Calculated properties

* H2CdO2 (space group P-3m1): r2SCAN+D3(BJ) me* 0.33 m_e
* AlGaAs2 (space group I-4m2), germanium at the arsenic position (next to 2 Al and 2 Ga), sublattice concentration 1/16: PBE (remark: doubtful: it includes the strain energy of another functional's geometry) substitution energy E_sub 1.48 eV
* BaCd2CTe (space group P3m1), (11-20) surface, 8.8 Å thick film: HSE06 valence band maximum below the vacuum level 4.19 eV
* Sc6TiAlN8 (space group Fm-3m): MACE-MPA-0 (machine-learned potential) formation energy per atom -1.80 eV atom⁻¹
* alpha-HgI2 (space group P4_2/nmc), two-dimensional crystal, 2-layer: LDA (VWN) computed E_gap 1.34 eV; vs experimental value: bulk HgI2 (tetragonal, P42/nmc): band gap 2.13 eV (300 K, direct)
* AlCl3 (space group C2/m), two-dimensional crystal, 1-layer slab: HSE06 computed smallest direct gap 7.012 eV
* NbMo3S8 (space group Pmm2): GFN1-xTB (tight binding) (remark: doubtful: it relaxed to a cell whose proportions differ from the given one's by over 8%) N(E) within ~0.4 eV of EF 0.307 states/eV per atom
* LaYSb2 (space group R-3m): MACE-MPA-0 (machine-learned potential) incompressibility 54 GPa
* LaYZr2O7 (space group Imma): LAK (remark: doubtful) hole effective mass mh* harmonically averaged over directions 0.906 m_e
* chalcopyrite CdSiAs2 (space group I-42d): PBEsol V/N 23.7 A^3/atom
* Sc2Ge2Se2S3 (space group P3m1): LDA (remark: doubtful: it includes the strain energy of another functional's geometry) formation energy per atom -1.14 eV atom⁻¹
* TaSiC2 (space group R3m), (11-20) surface, 4.8 Å film: r²SCAN (remark: doubtful: it includes the strain energy of another functional's geometry) E_surf 2.05 J m-2
* CaF2 (space group Pnma), (001) surface, 7.0 Å thick film: PBE0@PBE computed E_gap 9.56 eV; vs experimental value: bulk CaF2 (fluorite, Fm-3m): band gap 12.0 eV
* MoCrS4 (space group P-6m2), arsenic at the sulfur position (next to 3 Cr), with 25% arsenic: vdW-DF-cx (remark: doubtful: the moment doesn't fit the electron count, so bands are partly filled on this k-mesh) total spin magnetic moment of the cell 0.880 μ_B, largest local magnetic moment (spin contribution) 0.837 μ_B
* fcc In: PBE a 4.790 Å
* Hg4Te3Se (space group P-43m), neutral selenium monovacancy, 32-atom simulation cell: PBEsol+D3(BJ) computed E_LUMO − E_HOMO 0.022 eV
* K2Ag2SiGeO6 (space group C2), mercury at the silver position (site 2 of 2), sublattice concentration 1/6: r²SCAN substitution energy E_sub 1.16 eV
* W, (110)-oriented film, about 11 Å thick, with molybdenum in place of the outermost tungsten: RPBE N(E) within ~0.2 eV of EF 0.781 states/eV per atom
* A15 Zr3Sn (space group Pm-3n), neutral tin monovacancy, 32-atom simulation cell: PBEsol mean outward displacement of first-shell atoms from the defect site -0.004 Å, maximum change in position of a host atom 0.012 Å
* As2Se3, neutral selenium monovacancy (site 2 of 3) in a sheet, 30-atom simulation cell: PBE0@PBE (remark: doubtful) valence band maximum below the vacuum level 5.38 eV
* RhPtO4 (space group Cmmm), bismuth at the rhodium position, sublattice concentration 1/4: optB88-vdW N(E) within ~0.4 eV of EF 0.550 states/eV per atom
* TiNiGe2 (space group Pmn2_1), (100) surface, 3.9 Å thick film: PBEsol N(E) within ~0.2 eV of EF 0.621 states/eV per atom
* CsHgBr3 (space group Pm-3m): r²SCAN largest normal-mode wavenumber at the simulation cell's Brillouin-zone center 166.1 cm⁻¹
* 3R-CaSi2 (space group R-3m), (11-20) surface, 9.5 Å film: vdW-DF E_surf 1.12 J m-2